Within PBEsol, PdPtGe (Amm2, orthorhombic) (+5.4% shear strain between [010] and [001]) is found to have a near-Fermi-level density of states (DOS, window half-width ≈ 0.2 eV) of 0.229 states/eV per atom, an energy relative to the unstrained structure of 4.972 meV atom⁻¹ and a shearing stress (τ) of 2.067 GPa.
TaVCN (P3m1) (+4.5% biaxial strain in the (10-10) plane, other dimensions held) was studied in PBE, where its near-Fermi-level density of states (DOS, window half-width ≈ 0.2 eV) equals 0.790 states/eV per atom, its Fermi velocity averaged over the Fermi surface equals 2.471 10⁵ m/s, its energy relative to the unstrained structure equals 91.03 meV atom⁻¹ and its half-trace of the in-plane stress tensor (compression negative) equals 28.11 GPa.
Within PBE, Hf2Ni2Sn (P4/mbm, tetragonal) (+2.25% uniaxial strain along [100], other dimensions held) is found to have a near-Fermi-level density of states (DOS, window half-width ≈ 0.2 eV) of 0.439 states/eV per atom, an energy relative to the unstrained structure of 5.402 meV atom⁻¹ and a longitudinal stress in uniaxial tension (+) or compression (−) of 4.483 GPa.
PtAgCuNi (Pmmm, orthorhombic) was studied in r2SCAN (remark: doubtful: the average over energy may be far from the value at the Fermi level itself, and can even change the other way), where its near-Fermi-level density of states (DOS, window half-width ≈ 0.2 eV) equals 0.578 states/eV per atom.